Computed values

| formula | system | method | remark | mean length of the S-Hf bonds to the surface [Å] | mean Bader charge of a molecule's largest adsorbed fragment [e] | change in the cell's dipole moment from the uninhibited surface (positive if its positive end points outward) [e Å] |
|---|---|---|---|---|---|---|
| amorphous HfO2 with 6.7 OH/nm² | inhibitor layer of 1,2-ethanedithiol (bound by ethanedithiol + OH* → C2H5S2* + H2O), 1.19 nm² cell, 0.8 molecules per nm² | r2SCAN+rVV10 | one patch of a glass that a learned potential made | 2.78 | -0.62 | 0.07 |